## Al2C2Ti3V [P-3m1], P(C) (site 3 of 3), doped with 8.33% phosphorus
HISS results
density of states within about 0.4 eV of the Fermi level: 0.307 states/eV per atom

## CaGa2Mg [P4/mmm], Al(Ga), 1-in-16 replacement
HSE06 hybrid DFT results
density of states within about 0.4 eV of the Fermi level: 0.281 states/eV per atom

## AsSc3Te3 [P21/m], neutral V(As), supercell size: 28 atoms
r2SCAN+D3(BJ) results
density of states within about 0.4 eV of the Fermi level: 0.257 states/eV per atom

## Be17Ta2 [R-3m], neutral V(Be) (10-fold site), supercell size: 38 atoms
rev-vdW-DF2 results
density of states within about 0.4 eV of the Fermi level: 0.194 states/eV per atom

## CrNiP2Sr [I-4m2], neutral V(Cr), supercell size: 25 atoms
DFT (PBEsol) results
density of states within about 0.4 eV of the Fermi level: 0.514 states/eV per atom
spin polarisation near the Fermi level: -1.98 %
net spin moment of the cell: 1.118 μB
largest spin moment on one atom: 0.297 μB

## In2IrSr [Cmcm], K(Sr), 1-in-8 replacement
r2SCAN meta-GGA results
density of states within about 0.4 eV of the Fermi level: 0.484 states/eV per atom

## As2MnY6 [P31m], Zn(As), 1-in-6 replacement
DFT (PBEsol) results
density of states within about 0.4 eV of the Fermi level: 0.941 states/eV per atom
spin polarisation near the Fermi level: 3.24 %
net spin moment of the cell: 0.537 μB
largest spin moment on one atom: 2.215 μB

## Mo2N4TaW [C2], neutral W(Mo) (site 1 of 2), supercell size: 24 atoms
rev-vdW-DF2 results
density of states within about 0.4 eV of the Fermi level: 0.512 states/eV per atom

## Zr3TiN [R-3m]
r2SCAN meta-GGA results
density of states within about 0.4 eV of the Fermi level: 0.887 states/eV per atom

## P4Ru6Y [P-6m2], neutral P(Ru) (11-fold site), supercell size: 33 atoms
MS0 results
density of states within about 0.4 eV of the Fermi level: 0.355 states/eV per atom

## Si3V5 [P63/mcm]
DFT (PBEsol) results
density of states within about 0.4 eV of the Fermi level: 0.941 states/eV per atom

## Pt4S6SeTe [P3m1], neutral V(Pt) (site 2 of 4), supercell size: 36 atoms
BEEF-vdW results
density of states within about 0.4 eV of the Fermi level: 0.325 states/eV per atom

## Zr2Ir2NiCuAl2 [P-4m2]
MN12-L results
density of states within about 0.4 eV of the Fermi level: 0.613 states/eV per atom

## 1T-NbS2
SCAN+rVV10 results
density of states within about 0.4 eV of the Fermi level: 0.514 states/eV per atom

## CoPt3 [Pm-3m], Au(Pt), 1-in-24 replacement
r2SCAN meta-GGA results
density of states within about 0.4 eV of the Fermi level: 0.776 states/eV per atom
spin polarisation near the Fermi level: -18.62 %
largest spin moment on one atom: 2.278 μB

## Mo3Si4 [I4/mmm], neutral Si(Mo) (14-fold site), supercell size: 35 atoms
DFT (PBEsol) results
density of states within about 0.4 eV of the Fermi level: 0.266 states/eV per atom

## As2HfSb2Zr3 [P3m1], Ge(As) (next to 6 Zr), 1-in-8 replacement
HSE06 hybrid DFT results
density of states within about 0.4 eV of the Fermi level: 0.278 states/eV per atom

## SrMg8Zn4 [I4/mmm], neutral N interstitial, 52-atom cell
LAK results
density of states within about 0.4 eV of the Fermi level: 0.355 states/eV per atom

## G-phase Al16Ni7Ti6, Zn(Al) (12-fold site), 1-in-16 replacement
r2SCAN meta-GGA results
density of states within about 0.4 eV of the Fermi level: 0.390 states/eV per atom

## Ca3FeN3 [Cmcm]
DFT (PBEsol) results
density of states within about 0.4 eV of the Fermi level: 0.459 states/eV per atom
spin polarisation near the Fermi level: 0.04 %
shear modulus (Hill average): 48.21 GPa
Young's modulus (Hill average): 122.3 GPa
largest spin moment on one atom: 1.472 μB
Poisson's ratio (Hill average): 0.268

## NTaTi3 [Pm-3m]
optB86b-vdW results
density of states within about 0.4 eV of the Fermi level: 0.684 states/eV per atom

## Ti2FeCoSb2 [I-42d]
WC results
density of states within about 0.4 eV of the Fermi level: 1.004 states/eV per atom
spin polarisation near the Fermi level: -24.26 %
largest spin moment on one atom: 0.730 μB

## AlCuPt2 [P4/mmm], Ag(Cu), 1-in-8 replacement
r2SCAN meta-GGA results
density of states within about 0.4 eV of the Fermi level: 0.208 states/eV per atom

## Hf2NbVN4 [P3m1], O substituting for N (next to 3 Nb and 3 V), 1 in 16
DFT (PBEsol) results
density of states within about 0.4 eV of the Fermi level: 0.409 states/eV per atom